PBEsol predicts that rhombohedral ordered Sr<sub>0.5</sub>Ca<sub>0.5</sub>O (R-3m) (under biaxial strain of -4.5% in the (11-20) plane) has an energy relative to the unstrained cell of 45.23 meV/atom and a mean in-plane stress, positive in tension of -10.98 GPa.
PET-OMAD-S (machine-learned potential) gives orthorhombic Ba-Na-Cd-In compound Ba<sub>6</sub>NaCd<sub>2</sub>In<sub>3</sub> (Immm) (under biaxial strain of -1% in the (010) plane) an energy relative to the unstrained cell of 0.478 meV/atom and a mean in-plane stress, positive in tension of -0.190 GPa.
rigid-ion Morse (force field) gives orthorhombic ordered Sn<sub>0.5</sub>Si<sub>0.5</sub>O<sub>2</sub> (Cmmm) (under biaxial strain of -3% in the (001) plane) an energy relative to the unstrained cell of 29.37 meV/atom and a mean in-plane stress, positive in tension of -16.06 GPa.
r2SCAN+D3(BJ) predicts that monoclinic RuSe<sub>2</sub> (ruthenium selenide) (C2/m) (+2.4% shear deformation between [001] and [010]) has an energy relative to the unstrained cell of 2.591 meV/atom and a shear stress of 1.708 GPa.
PBEsol+D3 predicts that tetragonal SSe<sub>2</sub>Zn<sub>3</sub> (I-4m2) (under biaxial strain of +1.6% in the (001) plane) has an energy relative to the unstrained cell of 2.387 meV/atom and a mean in-plane stress, positive in tension of 1.266 GPa.
EAM (force field) predicts that Heusler AlPd<sub>2</sub>Zr (Fm-3m) (under biaxial strain of +2% in the (001) plane) has an energy relative to the unstrained cell of -0.129 meV/atom and a mean in-plane stress, positive in tension of 0.057 GPa.
PBEsol gives monoclinic Sr<sub>2</sub>TaNbO<sub>7</sub> (strontium tantalum niobium oxide) (Cm) (under biaxial strain of -3% in the (001) plane) an energy relative to the unstrained cell of 9.966 meV/atom and a mean in-plane stress, positive in tension of -3.092 GPa.
PBEsol gives monoclinic Ag<sub>2</sub>BaS<sub>2</sub>SiTe<sub>2</sub> (C2) (under biaxial strain of +0.8% in the (001) plane) an energy relative to the unstrained cell of 0.413 meV/atom and a mean in-plane stress, positive in tension of 0.313 GPa.
Tersoff (force field) predicts that hexagonal ZnO (zinc oxide) (P6<sub>3</sub>mc) (under biaxial strain of +0.5% in the (11-20) plane) has an energy relative to the unstrained cell of 0.421 meV/atom and a mean in-plane stress, positive in tension of 1.161 GPa.
r2SCAN+D3(BJ)-ATM predicts that CaGe2O5 (P-1) (+2% biaxial strain in the (100) plane, other dimensions held) has an energy relative to the unstrained cell of 10.04 meV/atom and a mean in-plane stress, positive in tension of 6.844 GPa.
CHGNet 0.3.0 (machine-learned potential) predicts that orthorhombic V-Ni-Pt-Pd compound V<sub>2</sub>Ni<sub>2</sub>PtPd (Pmm2) (under biaxial strain of -0.5% in the (100) plane) has an energy relative to the unstrained cell of 0.421 meV/atom and a mean in-plane stress, positive in tension of -0.999 GPa.
MACE-MPA-0 (machine-learned potential) gives ScAgZnAl (F-43m) (+1% biaxial strain in the (001) plane) an energy relative to the unstrained cell of 0.654 meV/atom and a mean in-plane stress, positive in tension of 0.629 GPa.
LDA gives monoclinic ordered Cd<sub>0.25</sub>Zn<sub>0.75</sub>Se<sub>0.75</sub>Te<sub>0.25</sub> (Cm) (uniaxial strain ∥ [001]: +3%) an energy relative to the unstrained cell of 4.325 meV/atom and a uniaxial stress, positive in tension of 1.907 GPa.
AM05 gives geikielite (MgO<sub>3</sub>Ti) (R-3) (uniaxial strain ∥ [1-100]: -3.6%) an energy relative to the unstrained cell of 10.82 meV/atom and a uniaxial stress, positive in tension of -9.335 GPa.
PBEsol gives corundum-type O<sub>3</sub>V<sub>2</sub> (uniaxial strain ∥ [0001]: +2.4%, transverse dimensions constant) (remark: doubtful) an energy relative to the unstrained cell of 7.094 meV/atom and a uniaxial stress, positive in tension of 10.06 GPa.
PBEsol predicts that ilmenite-type ZnSnO3 (R-3) (+1.2% uniaxial strain along [0001]) has an energy relative to the unstrained cell of 0.863 meV/atom and a uniaxial stress, positive in tension of 2.025 GPa.
spline MEAM (force field) predicts that Mo (uniaxial strain ∥ [110]: +1%, transverse dimensions constant) has an energy relative to the unstrained cell of 1.860 meV/atom and a uniaxial stress, positive in tension of 3.737 GPa.
PET-OMAD-S (machine-learned potential) predicts that Pt2Mo-type VNi2 (Immm) (-0.8% biaxial strain in the (001) plane) has an energy relative to the unstrained cell of 1.932 meV/atom and a mean in-plane stress, positive in tension of -3.552 GPa.
SevenNet-l3i5 (machine-learned potential) gives rhombohedral C<sub>5</sub>Mo<sub>2</sub>Si<sub>3</sub> (R3m) (uniaxial strain ∥ [0001]: -1.5%) an energy relative to the unstrained cell of 2.848 meV/atom and a uniaxial stress, positive in tension of -5.369 GPa.
optB88-vdW predicts that monoclinic H<sub>2</sub>S<sub>3</sub>SeY<sub>2</sub> (Pm) (uniaxial strain ∥ [010]: +0.75%) has an energy relative to the unstrained cell of 0.275 meV/atom and a uniaxial stress, positive in tension of 0.538 GPa.
AM05 predicts that cubic CdSe (F-43m) (uniaxial strain ∥ [111]: -1.6%) has an energy relative to the unstrained cell of 1.212 meV/atom and a uniaxial stress, positive in tension of -0.931 GPa.
PBEsol gives zinc-blende Si<sub>0.5</sub>Ge<sub>0.5</sub> (F-43m) ((111) plane strained biaxially by +1.5%, remaining dimensions unchanged) an energy relative to the unstrained cell of 5.981 meV/atom and a mean in-plane stress, positive in tension of 2.914 GPa.
MEAM (force field) predicts that CoMn3Ni4 (P4/mmm) (+0.8% uniaxial strain along [110]) (remark: not the ground state) has an energy relative to the unstrained cell of 0.304 meV/atom and a uniaxial stress, positive in tension of 1.051 GPa.
PET-OMAD-S+D3(BJ) (machine-learned potential) predicts that orthorhombic HRhS<sub>2</sub> (Pmn2<sub>1</sub>) (under biaxial strain of +1% in the (010) plane) has an energy relative to the unstrained cell of 1.638 meV/atom and a mean in-plane stress, positive in tension of 1.734 GPa.
SevenNet-0 (machine-learned potential) gives hexagonal BaCdOSe (P6<sub>3</sub>mc) ((0001) plane strained biaxially by +1.5%, remaining dimensions unchanged) an energy relative to the unstrained cell of 4.232 meV/atom and a mean in-plane stress, positive in tension of 1.653 GPa.
PET-MAD-S 1.6 (machine-learned potential) predicts that β-Ge<sub>2</sub>Mo (uniaxial strain ∥ [100]: -1.2%) has an energy relative to the unstrained cell of 1.755 meV/atom and a uniaxial stress, positive in tension of -3.239 GPa.
PBEsol gives monoclinic ordered AlSi<sub>0.25</sub>Ge<sub>0.75</sub>P (Cm) (under biaxial strain of +2% in the (001) plane) an energy relative to the unstrained cell of 8.811 meV/atom and a mean in-plane stress, positive in tension of 3.265 GPa.
r2SCAN+D3(BJ) gives TiS3 (Cmcm) (-1.5% biaxial strain in the (010) plane) an energy relative to the unstrained cell of 4.419 meV/atom and a mean in-plane stress, positive in tension of -2.604 GPa.
r²SCAN gives Al2BAs3 (I-4m2) (+1.5% biaxial strain in the (001) plane) an energy relative to the unstrained cell of 4.101 meV/atom and a mean in-plane stress, positive in tension of 2.184 GPa.
r²SCAN gives ZrGeO4 (I41/a) (+3% biaxial strain in the (001) plane) an energy relative to the unstrained cell of 26.33 meV/atom and a mean in-plane stress, positive in tension of 12.84 GPa.
r2SCAN+rVV10 predicts that 2H-S<sub>2</sub>W (P6<sub>3</sub>/mmc) (uniaxial strain ∥ [11-20]: +2.25%, transverse dimensions constant) has an energy relative to the unstrained cell of 6.844 meV/atom and a uniaxial stress, positive in tension of 5.329 GPa.
PET-OMat-S (machine-learned potential) predicts that trigonal ordered Rb<sub>0.5</sub>K<sub>1.5</sub>NaAs (P3m1) (uniaxial strain ∥ [11-20]: -2%) has an energy relative to the unstrained cell of 1.088 meV/atom and a uniaxial stress, positive in tension of -0.511 GPa.